Simulation summary

Crystal	System	Theory	Remark	avg. ESP at layer 2 atoms minus avg. ESP at layer 1 atoms (bottom-up numbering) [mV]	avg. ESP at layer 3 atoms minus avg. ESP at layer 2 atoms (bottom-up numbering) [mV]	avg. ESP at layer 4 atoms minus avg. ESP at layer 3 atoms (bottom-up numbering) [mV]	avg. ESP at layer 5 atoms minus avg. ESP at layer 4 atoms (bottom-up numbering) [mV]
5L MoSe2 with layer sequence AbA–BcB–CaC–BcB–AbA (bottom to top)	site letters run upward through the stack, cations lowercase and anions uppercase	LDA	not checked against measurements	-53.8	-64.8	64.8	53.8